Simulation summary

PBEsol+SOC gives intermetallic BaLaCd2Sn2 [P-3m1] a N(E) within ~0.2 eV of EF of 0.505 states/eV per atom.
r2SCAN predicts that MgNbPt2 [Cmmm] has a cell volume per atom of 15.8 Å³ per atom.
HSE06 gives Sc4RuCo [I422] a N(E) within ~0.2 eV of EF of 0.659 states/eV per atom.
PBEsol predicts that ordered Hg0.25Mg0.5Zn0.25Se0.25Te0.75 [Amm2] has a compression modulus of 41 GPa.
r2SCAN+rVV10 gives In6BP4As3 [R3m] a formation energy of -0.17 eV/atom.
vdW-DF2 gives Nb3Mo2WRu3Ni3 [P-1] (remark: doubtful: it includes the strain energy of another functional's geometry) a mixing energy relative to NbMoRuNi and NbWRuNi in the Pmmm structure of -0.840 meV/atom.
LDA gives AlIrZn2 [I-4m2] a cell volume per atom of 13.2 Å³ per atom.
HSEsol gives AuCuCoSn [P3m1] (at 5 GPa) a N(E) within ~0.2 eV of EF of 0.270 states/eV per atom and an avg. Fermi velocity vF of 6.528 10⁵ m/s.